First-principles data

At the DFT-r2SCAN level, Co4Ga3Ge (space group Im-3m, cubic) shows a stabilization energy of the best altermagnetic state over the best non-altermagnetic state of -60.1 meV per magnetic atom.
According to r2SCAN+U, Sr3Cr2O7 (space group I4/mmm) has a stabilization energy of the best altermagnetic state over the best non-altermagnetic state of -24.3 meV per magnetic atom.
At the DFT-r2SCAN level, Fe5Si3 (space group P63/mcm, hexagonal) shows a stabilization energy of the best altermagnetic state over the best non-altermagnetic state of -224.5 meV per magnetic atom.
According to DFT-r2SCAN, CeCo9Ge4 (space group I4/mcm, tetragonal) has a stabilization energy of the best altermagnetic state over the best non-altermagnetic state of -48.3 meV per magnetic atom.
According to r2SCAN+U, CrTi2O5 (space group P-1) has a stabilization energy of the best altermagnetic state over the best non-altermagnetic state of -55.2 meV per magnetic atom.
According to DFT-r2SCAN, spinel ZnFe2O4 (space group Fd-3m, cubic) has a stabilization energy of the best altermagnetic state over the best non-altermagnetic state of -11.1 meV per magnetic atom.
At the r2SCAN+U level, MnTiO3 (space group R3c) shows a stabilization energy of the best altermagnetic state over the best non-altermagnetic state of 1.1 meV per magnetic atom.